1. Ta_Ti point defect 1.3 Å beneath the Al-terminated (110) surface of γ-TiAl, Miller indices in the 4-atom cell setting: BEEF-vdW on rescaled rev-vdW-DF2 geometries (remark: the same calculation in rev-vdW-DF2 missed its lab check on pure metals) E_sub (Ta replacing Ti, solid Ta and Ti as references) 0.38 eV, solute segregation energy (zero at the corresponding site 4.2 Å deep, negative where this site is more stable) 0.07 eV
2. a-InGaZnO₄ obtained at a quenching rate of 3 K ps⁻¹, H atom (no metal; nearest O at 2.88 and 2.93 Å; H at 0.767 Å) at an O vacancy holding two H (charge +1; as H2; the missing O was bonded to 1 In, 1 Ga and 1 Zn; nearest metals In at 2.1 Å, Zn at 2.4 Å, Zn at 2.9 Å, Ga at 3.0 Å and Ga at 3.2 Å): LAK on r2SCAN geometries (remark: not checked against measurements; a learned potential made the glass; it may ionize in a larger cell; this form is never the stable one in HSE06) A_iso(¹H) -34.9 MHz, principal ¹H hyperfine coupling constant of least magnitude -8.1 MHz, ¹H HFCC (intermediate-magnitude principal component) -48.0 MHz, A_max(¹H) (hyperfine principal value of largest magnitude) -48.7 MHz
3. gaseous AlFI2, name: fluorodiiodoaluminium: binary-encounter-Bethe (BEB) theory on Hartree-Fock orbitals with an ωB97M-V threshold (remark: not checked against measurements) maximum total electron ionization cross section σ_max 13.0 Å², energy of the electron-impact ionisation cross-section maximum 60 eV
4. (La, Sc) co-substituted perovskite SrTiO₃ (2 La on Sr sites and 2 Sc on Ti sites per 8 formula units), one quasi-random cell, stress-free, space group Cc: HSE06 on r2SCAN+rVV10 geometries (remark: not checked against measurements) theoretical Eg 3.81 eV
5. gaseous (3-dimethylaminopropyl)dimethylindium (InMe2(dmp)), C atom (bonded to 2 H and 2 C), isolated molecule: r2SCAN+rVV10 shortest C–H bond length 1.09 angstrom, longest C-H bond distance 1.10 angstrom, length of the C–C bond 1.53 angstrom
6. α-cristobalite SiO₂(101) surface with 4.9 Si-CH₃ groups per nm², surface C atom (bonded to 3 H and Si; level with the surface's top heavy atom; one of 4 alike): PBEsol ΔSCF on r2SCAN+rVV10 geometries (remark: its lab check passed, but had no case like this) C 1s CEBE (vs. vacuum, calibrated to one measured line) 289.31 eV
7. pristine W(110), thiophene adsorbed, 10 Pa gas pressure, 1.13 nm² cell: transition-state theory on r2SCAN+rVV10 log10 of the fractional coverage of physisorbed or chemisorbed intact molecules in equilibrium with the gas at 250 °C, not counting reactions 0.0
8. corundum (Al₂O₃), Hᵢ-V(Al) complex, charge -2, C1 symmetry, local vibrational mode: the highest of 3, mainly a stretch of O-H: r2SCAN meta-GGA ν_harm 3380 cm^-1, harmonic vibrational frequency of the deuterated defect (H → D) 2462 cm^-1, harmonic vibrational frequency with ¹⁸O substituted for ¹⁶O at an O site 0.99 Å from the defect H atom 3369 cm^-1
9. Al3 N4 Y1 [No. 8], Sb(Al) center, chemically ordered alloy, 2a site, 4 N neighbors, mean bond length 1.96 Å, elemental reservoirs: HSE06 hybrid DFT (remark: not checked against measurements) defect formation energy at mid-gap 4.61 eV, most stable charge state with the Fermi level at midgap 2 e, energy of formation for net charge +2 with the electron chemical potential at the VBM 0.86 eV, energy of formation for net charge 0 with the electron chemical potential at the VBM 4.70 eV, energy of formation for net charge -2 with the electron chemical potential at the VBM 10.41 eV
10. the aqueous cleavage of the Si-Cl bond of SiH(SiH3)2-Cl (a cluster model of silicon after a halogen's etch) by F⁻, 3 further explicit waters, etchant at 1 mol/L, associative path: PBE0-D3(BJ)/SMD//B3LYP-D4 (remark: this method missed its lab check; the change with temperature is unreliable; rough, as its top isn't a saddle) log10 of the per-bond transition state theory rate in s⁻¹ at 80 °C in 1 M etchant 5.8
11. gaseous Zn(acac)2⁻, doublet, anion of: bis(acetylacetonato)zinc: ωB97X-D3(BJ) zero-point energy 6.060 eV
12. OH-terminated amorphous HfO₂ (6.7 OH nm⁻²), reaction O-H* + HfCp2Cl2 → O-Hf(C5H5)2Cl* + HCl (HfCp2Cl2 = dichlorobis(cyclopentadienyl)hafnium) at a full inhibitor layer of butanethiol (bound by BuSH + OH* → C4H9S* + H2O; 3.3 per nm²), less one molecule per cell,, 1.19 nm² supercell: optB88-vdW//r2SCAN+rVV10 (remark: not checked against measurements; from a constrained structure, not a true saddle; one patch of a glass that a learned potential made) TS energy relative to separated reactants -0.91 eV, transition-state energy relative to the adsorbed state 0.16 eV, change in transition-state energy due to the inhibitor (inhibited − uninhibited, most favorable site on each) -0.23 eV
13. wurtzite GaN [P63mc], Ru on Ga's site, in its lowest form at each charge: HSE06 hybrid DFT (remark: not checked against measurements) relaxation volume ΔV_rel of the 0 charge state 3.4 Å³, formation energy sensitivity to equibiaxial tensile strain in the (001) plane for the defect with charge 0, ∂E_form/∂ε -115 meV/%, rate of change of the formation energy with uniaxial-stress tensile strain along [100], q = 0, lowest value over orientations -80 meV/%, dE_f/dε for uniaxial stress ∥ [100] (ε > 0 in tension, q = 0, max. over orientations) -19 meV/%
14. Σ19 (32-50)[0001] symmetric tilt grain boundary in hcp Zr: DFT (PBEsol) (remark: not checked against measurements; a lower structure may exist; the work of separation may be too high; may not be converged; may depend on the cell's size) interfacial work of separation 3.35 J/m2
15. amorphous phase of In-Ga-Zn-O with 5:1:6 cation stoichiometry, In atom (bonded to 6 O at 2.10 to 2.35 Å) (the lower in coupling of 2 such), pristine, quenched model 2: r2SCAN with semicore states (remark: such values missed their lab check, which had only other elements; a learned potential made the glass) QCC C_Q for In-115 206 MHz
16. monoanion [SbF(OH)₅]⁻ in water solution, octahedral structure, 2S + 1 = 1: ωB97M-V/SMD//B3LYP-D4 with no outer waters IAO charge on Sb 2.43 e, IAO-derived charge of ligand F -0.68 e, average IAO charge per hydroxide ligand -0.55 e, most positive IAO partial charge among the hydrogen atoms 0.397 e
17. gaseous Ge(O)H, name: hydridooxogermanium: binary-encounter-Bethe (BEB) theory on Hartree-Fock orbitals with an ωB97M-V threshold (remark: its ionization threshold is unsure) maximum total electron ionization cross section σ_max 4.92 Å²
18. Si0.5Ge0.5(100)-(2×1), with one H on each dimer atom, then modified (added HF: 2.4 per nm²), recoil ejection of SiF3 from the surface, kick along the outward normal to the group SiF3 as a whole, which has 1 Si-Ge bond to the surface and whose Si lies 1.01 Å below the highest atom, 1.22 nm² cell at 0 K: RPBE on r2SCAN geometries (remark: not checked against measurements) single-point removal energy of neutral SiF₃ with no geometry optimization 2.55 eV
19. Al(CH3)ClF adsorbed on Al-terminated RuAl(100): detailed balance with unit sticking on optB88-vdW//rev-vdW-DF2 (remark: the same calculation in rev-vdW-DF2 missed its lab check on binding energies) log10(k_des/s⁻¹) at 200 °C -6.4, log10(k_des/s⁻¹) at 300 °C -2.1, log10(k_des/s⁻¹) at 400 °C 0.8
20. monoclinic ZrO₂ [No. 14], Zrᵢ center, charge +3, spin 1/2, about C1 symmetry, nucleus: O with 4 Zr at 2.07 to 2.30 Å, 4.02 Å from the atom with the most spin: r2SCAN on HSE06 geometries ¹⁷O NQCC 0.78 MHz, atomic spin population (Voronoi partitioning) 0.017 electrons
21. gaseous Se(SiH3)2⁻, doublet, anion of: bis(silyl)selenium: ωB97X-D3(BJ) (remark: the ion is at best metastable) zero-point energy 1.306 eV
22. gaseous AuCl2⁺, triplet, cation of: gold dichloride: ωB97X-D3(BJ) (remark: a ground state's spin is unsure) Hirshfeld atomic charge of Au 0.52 e, Hirshfeld charge on each Cl atom 0.24 e, Hirshfeld spin population on the Au atom 0.43, Hirshfeld spin density on each chlorine atom 0.78
23. pristine Mo(110), reaction MoCl5 → MoCl4* + Cl* at a full inhibitor layer of aniline (bound by aniline → C6H6N* + ½ H2; 2.6 per nm²), 1.54 nm² supercell: r2SCAN+rVV10 (remark: not checked against measurements; the inhibitors move aside, over an unknown barrier) adsorbed-product state energy with respect to the isolated reactants -1.97 eV
24. the reaction SiH2CH3* → CH3* + SiH2* on Ni(111): r2SCAN+rVV10//rev-vdW-DF2 (remark: not checked against measurements) ΔE_rxn (species adsorbed separately) 0.47 eV
25. Ru1 Si1 [No. 221], Oᵢ center, P_H₂O = P_H₂ = 1 bar, solid solution only, compounds not considered: RPBE on rescaled r2SCAN geometries (remark: not checked against measurements) base-10 logarithm of the solid solubility of oxygen at 100 °C in atoms per matrix atom -57.9, base-10 logarithm of the solid solubility of oxygen at 400 °C in atoms per matrix atom -32.7, base-10 logarithm of the solid solubility of oxygen at 800 °C in atoms per matrix atom -20.8
26. the gas-phase dissociative electron attachment e⁻ + ZnCl(OMe) → ZnCl⁻ + OCH3: CCSD(T)//ωB97X-D3(BJ) (remark: not checked against measurements) 0 K thermochemical threshold energy 1.53 eV
27. amorphous phase of In-Ga-Zn-O with 4:2:3 cation stoichiometry, O atom (bonded to 2 In and 1 Zn; 2.38 Å from the defect) at interstitial H (charge -1; as H on metal; nearest metals In at 1.8 Å, In at 2.2 Å, Zn at 2.4 Å, In at 2.5 Å and In at 3.1 Å): LAK on r2SCAN geometries (remark: such values missed their lab check; a learned potential made the glass; usually not the lowest form at this charge) ¹⁷O C_Q 4.92 MHz
28. SiMe3(NHSiMe3) adsorbed on bare Ta(110), not dissociated, surface concentration 0.81E14 cm-2: r2SCAN+rVV10 (remark: this method missed its lab check) adsorption energy E_ads (negative = exothermic) -0.89 eV
29. reactant complex of the gas-phase reaction Si(CH3)3(NHSi(CH3)3) + Si(O)(OSiH3)2 → Si(CH3)3(NHSi(OSiH3)2(OSi(CH3)3)), singlet; second reactant: a molecular model of a silanone, which is an Si=O; surface modeled: silica: ωB97M-V//ωB97X-D3(BJ) (remark: not checked against measurements) enthalpy relative to the separated reactants at 298 K -151.5 kJ/mol
30. Cs1 Cu4 Se3 [No. 123], crystal structure from r2SCAN: PBEsol + Boltzmann transport with a constant mean free path (remark: the same calculation in r2SCAN missed its lab check; so anisotropic that a polycrystal's value can lie far from the mean) apparent charge-carrier density from the modulus of the mean Hall constant at 295 K 0.528 ×10²² cm⁻³, 295 K Hall mobility per nm of MFP 3.55 cm²/(V s)
31. wurtzite BeO, isotropic average: r2SCAN + Boltzmann transport (3- and 4-phonon and isotope scattering) (remark: not checked against measurements) 200 K lattice thermal conductivity 707 W/m·K, 300 K lattice thermal conductivity 354 W/m·K, 400 K lattice thermal conductivity 232 W/m·K, 600 K lattice thermal conductivity 133 W/m·K [experiment: thermal conductivity = 260 W/(m K) (beryllia, 298 K)]
32. the reaction Ta(CH3)3(NH3)Cl2* → Ta(CH3)2(NH3)Cl2* + CH3* on N-terminated ε-TaN(10-11): r2SCAN+rVV10//rev-vdW-DF2 (remark: the same calculation in rev-vdW-DF2 missed its lab check; the barrier may be far too high, as the path may not begin at the reactant's lowest pose) ETS − EIS, with the adsorbed reactant as initial state 0.66 eV